Calculated properties

1. (101) surface of α-cristobalite SiO2 with 4.9 Q³ silanols/nm², band of the O-H stretch of weakly hydrogen-bonded OH bonded to Si (one mode per cell) at the reacting site after the step Zn-O-H* + Hf(NMe2)4 → Zn-O-Hf(NMe2)3* + HNMe2 (earlier: ZnMe2 binds at O-H and loses Me as CH4, then H2O replaces the grafted group's Me with OH, releasing CH4), 1.6 nm² cell: r²SCAN+rVV10 (remark: not checked against measurements; the product may have lower forms) infrared intensity per cell for polarization perpendicular to the surface 17 km/mol